First-principles data

WVNb2 (space group Fm-3m), (110) facet, 4.5 Å thick layer by DFT-PBEsol => work function 4.53 eV
Sn2Ag3Ni3 (space group R-3m), (11-20) facet, 8.7 Å thick layer by r2SCAN+rVV10 => work function 4.59 eV
palladium sulfide (space group P63/mmc), (11-20) facet, 5.4 Å thick layer by DFT (LDA) => work function 5.39 eV
WTaS3Te (space group Cm), 2D sheet, 2L by DFT (LDA) (remark: doubtful) => work function 5.87 eV
La2PtGa (space group P21/m), (100) surface, 17.1 Å film by r2SCAN+SOC => work function 3.16 eV
Sc2Cr2CSi2 (space group C2/m), (010) surface, 8.6 Å film by DFT-PBEsol => work function 4.02 eV
Mo2WTa, thin (010)-oriented layer, ca. 9 Å thick, in the ordered crystal's own setting, outermost Mo sites occupied by Nb by DFT (LDA) => work function 4.86 eV
Ru6Hf2C (space group Fm-3m), (111) facet, 18.3 Å thick layer by HISS => work function 4.48 eV
Au2Sr2Sb (space group Immm), (010) facet, 9.9 Å thick layer by r2SCAN+SOC => work function 3.62 eV
Pt2Nb (space group I4/mmm), (110) facet, 4.8 Å thick layer by HISS => work function 4.82 eV
Cu2NiMn (space group I4/mmm), (100) facet, 7.0 Å thick layer by DFT-HSE06 => work function 3.94 eV
In6Ag3Sr2 (space group P-62m), (10-10) facet, 7.3 Å thick layer by AM05 => work function 2.80 eV